crystal, symmetry, system, theory, remark, energy of O2's fragments side by side in RPBE [eV]
monoclinic Tc3NiPd2, "P21/m, no. 11", (010)-oriented surface, RPBE, "on (010), next to Tc", -3.87
Co3Pt5, Cmmm, (221) surface, RPBE, "on (221), next to Co and Pt", -2.61
tetragonal LiCu5As2Se8, "P-4, no. 81", (102)-oriented surface, RPBE, "on the Cu3AsSe4 side of (102), next to As and Se", -1.30
tetragonal CoPdPt2, "P4/mmm, no. 123", (111)-oriented surface, RPBE, "on (111), next to Co, Pd and Pt", -2.45